When Pt3As2P4 [Pbca] is calculated with DFT-r2SCAN, the magnetization M is 0.00 Bohr magnetons per atom.

When As2BrLa3O7 [P4_2/mnm] is calculated with DFT-r2SCAN, the magnetization M is 0.00 Bohr magnetons per atom.

When N4UY3 [Pm-3m] is calculated with DFT-r2SCAN, the magnetization M is 0.00 Bohr magnetons per atom.

When ordered Cs1.5Rb0.5O [R3m] is calculated with DFT-HSE06, the magnetization M is 0.00 Bohr magnetons per atom.

We ran DFT-PBE on HfPdZr [Fmmm] and found that its magnetization M is 0.00 Bohr magnetons per atom.

When LiO2Y [R-3m] is calculated with DFT-r2SCAN, the magnetization M is 0.00 Bohr magnetons per atom.

When dicalcium aluminate [Pbam] is calculated with DFT-r2SCAN, the magnetization M is 0.00 Bohr magnetons per atom.

When MgO4SiSr [P2_12_12_1] is calculated with DFT-r2SCAN, the magnetization M is 0.00 Bohr magnetons per atom.

We ran DFT-PBE on B2Nb2W [P4/mbm] and found that its magnetization M is 0.00 Bohr magnetons per atom.

We ran DFT-HSE06 on Ba2LuSbO6 [Fm-3m] and found that its magnetization M is 0.00 Bohr magnetons per atom.

When H3In2Rb2 [C2/m] is calculated with DFT-r2SCAN, the magnetization M is 0.00 Bohr magnetons per atom.

We ran DFT-PBE on BCoFe [Fmmm] and found that its magnetization M is 0.99 Bohr magnetons per atom.

We ran DFT-r2SCAN on potassium lutetium tungstate [C2/c] and found that its magnetization M is 0.00 Bohr magnetons per atom.

We ran DFT-PBE on NpOsPt [R3m] and found that its magnetization M is 1.18 Bohr magnetons per atom.

When potassium alanate [I4_1/amd] is calculated with DFT-r2SCAN, the magnetization M is 0.00 Bohr magnetons per atom.

We ran r²SCAN+rVV10 on SiCCl2F6 [P-42m] and found that its magnetization M is 0.00 Bohr magnetons per atom.

When lithium tungstate [P2/c] is calculated with DFT-HSE06, the magnetization M is 0.00 Bohr magnetons per atom.

When Cu2SrTe2 [P-3m1] is calculated with DFT-r2SCAN, the magnetization M is 0.00 Bohr magnetons per atom.

We ran DFT-r2SCAN on lithium nitridovanadate [I-42m] and found that its magnetization M is 0.00 Bohr magnetons per atom.

When FeMn2Ni [P4/mmm] is calculated with DFT-r2SCAN, the magnetization M is 0.48 Bohr magnetons per atom.

When cesium zinc borate fluoride [P321] is calculated with r²SCAN+rVV10, the magnetization M is 0.00 Bohr magnetons per atom.

When NaLaO2 [C2/m] is calculated with DFT-r2SCAN, the magnetization M is 0.00 Bohr magnetons per atom.

We ran vdW-DF-cx on hexagonal GST-147 and found that its magnetization M is 0.00 Bohr magnetons per atom.

When CsNb3S6 [P-62m] is calculated with r²SCAN+rVV10, the magnetization M is 0.07 Bohr magnetons per atom.